{"formula": "hydroxylated monoclinic HfO2(-111) surface (2.3 terminal OH/nm², 2.3 bridging OH/nm²)", "case": "C atom (in C5H12CuSi; bonded to H, C, Si and Cu) of the adsorbed product of the step O-H* + Cu(hfac)(vtms) → O-Cu(vtms)* + Hhfac (vtms = vinyltrimethylsilane), coverage = 0.76/nm2", "xc": "PBEsol ΔSCF on r2SCAN+rVV10 geometries", "remark": "not checked against measurements; the product may have lower forms; less sure, as electrons probably drifted into a level that the hole pulls down", "core-level C 1s binding-energy shift (relative to C bonded to H, C, Si and Cu in gaseous Cu(hfac)(vtms)) [eV]": -0.84}
{"formula": "tetragonal TiSrO3", "case": "Rh dopant on a Ti site, overall spin moment 1 μB when the defect charge is 0, 0 μB when it is -1", "xc": "r2SCAN + one-dimensional multiphonon theory with HSE06 coupling", "remark": "the carrier changes its orbital on the way; depends on the cell's size; may include a distortion of the host itself; from an extrapolated curve; other routes probably dominate; such values missed their lab check badly, and real capture can be far faster", "σ_p(T = 300 K) for direct multiphonon capture of a hole at a defect of charge -1 [cm²]": 9.6e-16}
{"formula": "quartz (SiO2)", "sg": "P3_221", "case": "Li in an interstitial position, charge +1, C2 symmetry, local vibrational mode: the only one, mostly of atoms other than the defect's Li, in a phonon gap", "xc": "HSE06 at r2SCAN's lattice", "remark": "its lab check passed, but had no case like this", "mode frequency (harmonic) [cm^-1]": 999}
{"formula": "bare Cu2O(111)", "case": "surface Cu atom (bonded to 2 H and O, and to C of the adsorbate; 0.7 Å below the adsorbate-free surface's top heavy atom) beside reacted AlEt3 (split into C4H10Al (on Cu and O) and C2H5O (with O from the slab, with no bond to the surface)), coverage 0.81 per nm²", "xc": "r2SCAN ΔSCF on r2SCAN+rVV10 geometries", "remark": "its lab check passed, but had no case like this; another termination may be more stable; the surface is metastable, as it has a lower form; its calibration, in a metal, may not carry over; other products may be lower; less sure for a transition metal in a compound", "Cu 2p3/2 binding energy (referenced to the vacuum level of the adsorbate-free surface, calibrated to one measured line) [eV]": 938.00}
{"formula": "layered hexagonal GaN alloyed with Mg and Hf (16.7% and 16.7% of the cation sublattice, respectively), flat layers imposed", "case": "epitaxial constraint: wurtzite-phase (0001), biaxial strain +2%, single quasirandom configuration, Ga32Mg8Hf8N48", "xc": "DFT (LDA)", "remark": "not checked against measurements", "energy relative to the wurtzite film [meV per formula unit]": 236.9}
{"formula": "Zn_Hf near the a-HfO2/a-In3GaZn2O8 interface", "case": "a-HfO2 side, 2.0 Å from interface 1, site with 8 O nearest neighbors", "xc": "TASK", "remark": "one site in one model; shallow levels aren't counted; includes a wider rearrangement of the stack", "equilibrium trap charge state with E_F at E_v of a-In3GaZn2O8 [e]": 2, "thermodynamically stable charge state for E_F at the a-In3GaZn2O8 CBM [e]": -2}
{"formula": "amorphous 4:1:1 indium-gallium-zinc oxide", "case": "O atom (bonded to 2 In, 1 Ga and 1 Zn; 2.96 Å from the defect) at an O vacancy with one H 2.9 Å away (charge -1; as H on metal; the missing O was bonded to 3 In and 1 Zn; the metals nearest to the vacant site are In at 1.9 Å, In at 2.1 Å, Zn at 2.2 Å, In at 2.2 Å and In at 3.6 Å)", "xc": "DFT (r2SCAN)", "remark": "not checked against measurements; a learned potential made the glass; it may ionize in a larger cell; metals trap two of the electrons, and in HSE06 such forms are almost never as stable as charge +1; without the cell's charged background, about 0.2 eV higher per unit of positive charge; with the core hole its sign may differ", "initial-state O 1s core-level binding energy shift relative to the O average in the defect-free film [eV]": -0.04, "ΔE_B(O 1s, initial state) with respect to the same site in the defect-free cell [eV]": -0.18}
{"formula": "Al3Os2", "sg": "I4/mmm", "case": "isolated 2.2 nm thick (110) slab, number of atomic layers: 10, T: 300 K, transport axis: [1-10]", "xc": "PBEsol + non-self-consistent spin-orbit coupling on rescaled r2SCAN geometries", "remark": "not checked against measurements", "width-normalized ballistic conductance [G₀/nm]": 13.1, "ballistic conductance per unit area [×10¹⁵ S/m²]": 0.464, "bulk-normalized ballistic conductance per area": 0.837, "bulk-normalized conductivity (CRTA, same τ as bulk)": 0.470}